formula & space group & case & method & remark & result \\
\hline
gas-phase reaction Ba(OH)2 → Ba(OH) + OH & - & - & a collision-limit estimate on r2SCAN-D4//PBE0-D3(BJ) & not checked against measurements & upper bound on log10(k∞/s⁻¹) at 200 °C -31.2; upper bound on log10(k∞/s⁻¹) at 300 °C -22.9; upper bound on log10(k∞/s⁻¹) at 400 °C -17.0 \\
rutile SnO$_2$ & #136 & H in an interstitial position (H$_{i}$), Cs-symmetric defect, net charge +1 & RPBE at r2SCAN's lattice & - & d(H–O) at the defect 1.002 angstrom; H...O separation between the hydrogen of the defect and the closest acceptor it points towards 1.867 angstrom \\